DFT results

At the r2SCAN+SOC level, hexagonal CoB [P-6m2] shows an electronic density of states near the Fermi level (within about 0.2 eV) of 0.392 states/eV per atom.

According to PET-MAD-S 1.6 (machine-learned potential), orthorhombic BiTi2As3 [Fmm2] has an atomic volume of 19 Å³ per atom.